r2SCAN+rVV10 gives Bi8B27O36F9 (P1) an E_form of -2.34 eV/atom.
DFT-PBE predicts that BaHf(BO3)2 (#148) has an E_form of -2.96 eV/atom.
r2SCAN+rVV10 predicts that rubidium lead trichloride (RbPbCl3) (#62) has an E_form of -1.77 eV/atom.
DFT-r2SCAN gives PtCrO4 (I41md) an E_form of -1.41 eV/atom.
r2SCAN+rVV10 gives sodium manganese bismuth phosphide (Na3Mn3BiP2) (#12) an E_form of -0.55 eV/atom.
r2SCAN+rVV10 predicts that scacchite (manganese chloride) (#166) has an E_form of -1.67 eV/atom. Experiment gives MnCl2 (R-3m) a formation enthalpy of -481 kJ/mol, or -1.66 eV/atom (trigonal, 298 K).
DFT-r2SCAN predicts that lithium calcium iron fluoride (LiCaFeF6) (#84) has an E_form of -3.27 eV/atom.
DFT-PBE gives cesium zinc aluminum sulfide (CsZn2AlS4) (#46) an E_form of -1.04 eV/atom.
DFT-PBE predicts that neodymium tantalum sulfide (NdTa3S6) (#155) has an E_form of -1.37 eV/atom.
DFT-r2SCAN predicts that Tl3TcO5 (P63mc) has an E_form of -1.14 eV/atom.
DFT-r2SCAN predicts that silver manganese chloride (AgMnCl3) (#161) has an E_form of -1.21 eV/atom.
r2SCANh gives CsMg6Se6Br (Imm2) an E_form of -1.54 eV/atom.
DFT-r2SCAN gives intermetallic Co7Ni (#129) an E_form of 0.00 eV/atom.
r2SCAN+rVV10 predicts that rubidium niobium vanadium oxide (Rb5Nb4VO15) (#1) has an E_form of -2.70 eV/atom.
DFT-r2SCAN gives thorium titanium nitride (ThTi2N4) (#15) an E_form of -1.72 eV/atom.
DFT-HSE06 predicts that BiB2O3F3 (R3) has an E_form of -2.40 eV/atom.